Calculated properties

Formula; Symmetry; Case; Functional; Remark; Result
HfN; Fm-3m; Sb migration by the vacancy mechanism, on N's site, paired with a vacancy of N; optB86b-vdW on r²SCAN geometries; "not checked against measurements; activation energies built on it missed their lab check"; "migration barrier in all three dimensions 3.25 eV; energy of the highest solute–vacancy exchange transition state above the lowest-energy solute–vacancy pair 3.10 eV"
cubic diamond (C); -; complex of a boron substitutional and a sulfur substitutional (B_C–S_C), global-minimum configuration found for each charge state; DD-r²SCAN; -; "E(0/-1) - E_VBM 5.04 eV; linear pressure coefficient of ε(0/-1) − E_VBM 5 meV/GPa; pressure coefficient of the energy separation from the (0/-1) level up to the CBM 0 meV/GPa"
F-covered (30.6 per nm²) rearranged C54-TiSi2(001), starting from the bare surface; -; removal of one surface atom as SiF4(g), 1.57 nm² supercell; rev-vdW-DF2//r²SCAN+rVV10; "not checked against measurements; a rebuilt layer, which a real surface needn't reach; an upper bound"; minimum removal energy over the sites sampled, any ligands coming from the surface 0.21 eV
the aqueous equilibrium [Cu(H2O)6]²⁺ + C9H6NO⁻ ⇌ [Cu(C9H6NO)(H2O)3]⁺ + 3 H2O; -; ligand, in any protonation state: 8-hydroxyquinolinate; ωB97M-V/SMD//B3LYP-D4 with 12 explicit outer waters; "this method missed its lab check; the method's mean absolute error on like measurements is 2.5 log units"; "binding constant expressed as log10 K at 25 °C 14.3; ΔG°_rxn(25 °C) -81.4 kJ/mol"
a bilayer of H-MoSeTe (Se-Mo-Te from the bottom) on H-MoSeTe (Te-Mo-Se from the bottom) sliding from AbA BcB to AbA CaC stacking; -; sites lettered from the bottom, anions in capitals; rev-vdW-DF2; not checked against measurements; "in-plane lattice parameter a constrained to the monolayer value 3.409 Å; change in the electrostatic potential offset (upper vacuum plateau minus lower) 150.8 mV; switchable vertical polarization in 2D (half the absolute difference in areal dipole density between the two states) 0.668 pC/m; second-order 2D elastic constant C11 of a single sheet 101.2 N/m; second-order 2D elastic constant C12 of a single sheet 21.3 N/m"
iron at the coincidence boundary joining the (110) planes of molybdenum and body-centred cubic tantalum; -; 0.63 nm² of interface per solute atom, supercell with 9:8 surface cells, rotation angle 19.5°, in-plane strains in Ta of 1.1% and 1.1%; RPBE; "the same calculation in r2SCAN missed its lab check; an idealized interface, with no sites tried inside the Ta; an atom of the conductor has entered the other material"; change in ideal work of separation per segregant atom, Rice-Wang thermodynamic model, segregant on the Mo fracture surface (negative if embrittling) -0.14 eV
reaction between adsorbed Al(CH3CH(CH2)CH3)2 and adsorbed RuF5 yielding Al(CH3CH(CH2)CH3)2F and RuF4 adsorbates on aluminum-terminated RuAl(100); -; -; optB88-vdW//rev-vdW-DF2; this method puts whole depositions too far uphill; reaction energy with each species adsorbed separately -2.63 eV
InAlP2; No. 115; silver substituting for aluminum (Ag_Al); hybrid DFT (HSE06); less sure for a partly filled d or f shell; "E(0/-1) - E_VBM 0.49 eV; E_CBM - E(0/-1) 1.78 eV; E(-1/-2) - E_VBM 0.98 eV; E_CBM - E(-1/-2) 1.28 eV"